{"formula": "BiSnTe2", "sg": "Cmcm", "xc": "r2SCAN+rVV10", "occupation n_6s per Bi atom": 1.9, "bismuth 6s band centre (filled states only, Fermi level at zero) [eV]": -11.21, "occupation n_6p per Bi atom": 2.8, "bismuth 6p band centre (filled states only, Fermi level at zero) [eV]": -3.28, "occupation n_5s per Sn atom": 1.9, "tin 5s band centre (filled states only, Fermi level at zero) [eV]": -6.43}
{"formula": "LiMnIO6", "sg": "P312", "xc": "r²SCAN", "avg. Bader charge (Li) [e]": 0.93, "avg. Bader charge (Mn) [e]": 1.99, "avg. Bader charge (I) [e]": 3.60, "avg. Bader charge (O) [e]": -1.09}
{"formula": "ZnSO4", "sg": "F-43m", "xc": "r²SCAN", "second-order elastic constant C11 [GPa]": 84.8, "second-order elastic constant C12 [GPa]": 75.5, "second-order elastic constant C44 [GPa]": 15.4}
{"formula": "CsKNbF6", "sg": "P-31c", "xc": "r²SCAN", "valence-band hole effective mass within the ab plane [m_e]": 44}
{"formula": "SrGe7N10", "sg": "Pc", "xc": "r2SCAN with spin–orbit coupling", "spin-splitting energy ΔE (VB) [meV]": 0.00, "spin splitting of the conduction band [meV]": 0.00}
{"formula": "Ba2Pd4AuGa3", "sg": "P-4m2", "xc": "r²SCAN", "N(EF) including spin-orbit coupling [per eV per atom]": 0.45}
{"formula": "Tl2Pb3ThTe6", "sg": "C2/m", "xc": "r2SCAN+rVV10", "nearest-neighbour bond length d(Th–Te) [Å]": 3.14, "nearest-neighbour bond length d(Pb–Te) [Å]": 3.16, "nearest-neighbour bond length d(Tl–Te) [Å]": 3.33}
{"formula": "CaMn(SeO4)2", "sg": "I-4m2", "xc": "r2SCAN+U", "Vzz(Ca) [×10²¹ V/m²]": -0.33, "EFG asymmetry parameter η at the Ca site": 0.00, "absolute value of eQV_zz/h at the calcium nucleus [MHz]": 0.323, "position of the highest-frequency peak in the calcium NQR spectrum [MHz]": 0.069, "Vzz(Mn) [×10²¹ V/m²]": -1.47, "EFG asymmetry parameter η at the Mn site": 0.00}
{"formula": "Cu7Zn", "sg": "Fm-3m", "xc": "r²SCAN", "Cu–Cu nearest-neighbor distance [Å]": 2.55, "nearest-neighbour bond length d(Cu–Zn) [Å]": 2.55}
{"formula": "Y2RuSn2", "sg": "C2/m", "xc": "r²SCAN", "resistivity–mean free path product along the worst axis [×10⁻¹⁶ Ω m²]": 61.6}
{"formula": "Li2MgHg4Cd", "sg": "R-3m", "xc": "r²SCAN", "formation energy from the elements [eV atom⁻¹]": -0.26}
{"formula": "SrZn11Al", "sg": "C2/m", "xc": "r²SCAN", "real dielectric function ε1(633 nm)": -23, "dielectric loss factor ε″ at 633 nm wavelength": 37}